We ran HSE06 hybrid DFT on C15 TaV2 in Fd-3m (+1.6% biaxial strain in the (111) plane, other dimensions held) (remark: without LO-TO splitting) and found that its maximum zone-center phonon frequency (no LO-TO splitting) is 298 cm^-1.